r²SCAN+rVV10 run on S (P3221) finished: distance to the next valence band = 0.25 eV
r2SCAN run on Bi2MgZrO6 (R3, No. 146) finished: distance to the next valence band = 0.01 eV
r²SCAN+rVV10 run on lithium tetraiodoaluminate (LiAlI4) (I-4, No. 82) finished: distance to the next valence band = 0.04 eV
r²SCAN+rVV10 run on cubic antiperovskite potassium auride oxide finished: distance to the next valence band = 0.00 eV
r2SCAN run on Rb2ZnGe2O6 (C2221) finished: distance to the next valence band = 0.00 eV
r2SCAN run on CuMgScSe3 (Cmcm, No. 63) finished: distance to the next valence band = 0.05 eV
r²SCAN+rVV10 run on C12H15NO (P21, No. 4) finished: distance to the next valence band = 0.00 eV
r2SCAN run on Cu2InAlSe4 (I-4, No. 82) finished: distance to the next valence band = 0.00 eV
r²SCAN+rVV10 run on LiTlSnSe2 (C2/m, No. 12) finished: distance to the next valence band = 0.41 eV
r2SCAN run on Ba2YBiO6 (C2/m, No. 12) finished: distance to the next valence band = 0.04 eV
r²SCAN+rVV10 run on C14H30O22S2Zn (P-1, No. 2) finished: distance to the next valence band = 0.32 eV
r²SCAN+rVV10 run on KLuTe2 (R-3m, No. 166) finished: distance to the next valence band = 0.00 eV
r2SCAN run on CsTlO2 (R-3m, No. 166) finished: distance to the next valence band = 0.00 eV
r2SCAN run on α-TeO2 (P41212) finished: distance to the next valence band = 0.07 eV
r²SCAN+rVV10 run on C11H10N4O3 (P-1, No. 2) finished: distance to the next valence band = 0.00 eV
r2SCAN run on Li2BiIO6 (R-3, No. 148) finished: distance to the next valence band = 0.77 eV
r2SCAN run on K2ZrW3O12 (R-3m, No. 166) finished: distance to the next valence band = 0.00 eV
r²SCAN+rVV10 run on Tl2HgCl2F2 (I4/mmm, No. 139) finished: distance to the next valence band = 0.13 eV
r²SCAN+rVV10 run on Tl2In3I5 (C2/m) finished: distance to the next valence band = 0.66 eV
r2SCAN run on Sr3TiNb4O15 (Pc, No. 7) finished: distance to the next valence band = 0.00 eV
r2SCAN run on Ag3Sc3TiSe8 (R-3m, No. 166) finished: distance to the next valence band = 0.00 eV
r2SCAN run on LaZrSbO6 (P-31c) finished: distance to the next valence band = 0.00 eV
r2SCAN run on PbCdOCl2 (P21/c, No. 14) finished: distance to the next valence band = 0.01 eV
r2SCAN run on Li2AgSbS4 (I-4) finished: distance to the next valence band = 0.00 eV
r²SCAN+rVV10 run on Rb4HBr2Cl (P2/m, No. 10) finished: distance to the next valence band = 1.59 eV
r²SCAN+rVV10 run on CeP2O6F2 (P-3m1, No. 164) finished: distance to the next valence band = 0.46 eV
r²SCAN+rVV10 run on C9H14BrNO (Cc, No. 9) finished: distance to the next valence band = 0.00 eV
r2SCAN run on Cs2LiLaF6 (Fm-3m) finished: distance to the next valence band = 0.00 eV
r²SCAN+rVV10 run on Cs3Al2As3 (P21/m, No. 11) finished: distance to the next valence band = 0.02 eV
r2SCAN run on Rb2KYF6 (Fm-3m, No. 225) finished: distance to the next valence band = 0.00 eV
r2SCAN run on Na2CaSbH (P4/mmm) finished: distance to the next valence band = 0.00 eV
r2SCAN run on Cs2Ca(SeO3)2 (R-3m, No. 166) finished: distance to the next valence band = 0.02 eV